Simulation summary

amorphous oxide with a metal composition of In:Ga:Zn = 1:1:2, O atom (neighbours Ga at 1.87 Å (which has 3 O), Zn at 1.90 Å (4 O), In at 2.06 Å (6 O); 2.95 Å from the defect) at an O vacancy with one H 2.1 Å away (charge -1; as H on metal; the missing O was bonded to 1 Ga and 3 Zn; the metals nearest to the vacant site are Ga at 1.5 Å, Zn at 1.7 Å, Zn at 1.8 Å, Zn at 2.0 Å and Zn at 3.3 Å)
functional: HSE06 on r2SCAN geometries
remark: such values missed their lab check; a learned potential made the glass; it may ionize in a larger cell; metals trap two of the electrons, and in HSE06 such forms are almost never as stable as charge +1
nuclear quadrupole coupling constant C_Q of ¹⁷O: 4.36 MHz
asymmetry parameter of the nuclear quadrupole interaction: 0.33

the reaction Ti(CH3)2Cp2* → Ti(CH3)Cp2* + CH3* on Si-terminated C54-TiSi2(111) precovered with 2.8 (Cp) per nm², 1.82 nm² cell
functional: harmonic transition-state theory on r2SCAN+rVV10//rev-vdW-DF2
remark: the same calculation in rev-vdW-DF2 missed its lab check on clean surfaces' barriers; any barrier to entering the layer is left out; no saddle, and the path may rise further; may be too fast, as any rise to the separated fragments isn't counted
decadic logarithm of the reactive sticking coefficient at 300 °C in the absence of blocking by the layer: -0.3

free-standing Hf0.5Zr0.5O2 slab (parent phase: antipolar orthorhombic Pbca, orientation: (001), cation layers: 6), indexed on a 10.0 × 5.2 × 5.1 Å cell, Hf and Zr in alternate planes, bare, doped with 1 Ti for Hf per 53 Å² cell, dopants in the outermost cation layer
functional: LDA on r2SCAN+rVV10 geometries
remark: the same calculation in r2SCAN+rVV10 missed its lab check
ΔE_seg(Ti) referenced to the slab centre (favourable if < 0): -1.019 eV per Ti

amorphous In-Zn mixed oxide with a molar In-to-Zn ratio of 1:1, Zn atom (bonded to 4 O at 1.99 to 2.06 Å), defect-free, melt-quenched sample 6
functional: r2SCAN with semicore states
remark: such values missed their lab check; a learned potential made the glass
nuclear quadrupole coupling constant C_Q of ⁶⁷Zn: 37.0 MHz